Simulation summary

Compound & Space group & Case & Method & Remark & log₁₀ cv for 50% O trapping at 100 °C (cv in vacancies per host atom) & log₁₀ cv for 50% O trapping at 400 °C (cv in vacancies per host atom) & log₁₀ cv for 50% O trapping at 800 °C (cv in vacancies per host atom) \\
\hline
TiC & Fm3̄m, no. 225 & bound O–vacancy pair, with the vacancy on the Ti site, & r²SCAN & not checked against measurements; the lone vacancy reconstructs, with host C displaced off the lattice sites & -53.3 & -29.4 & -18.3 \\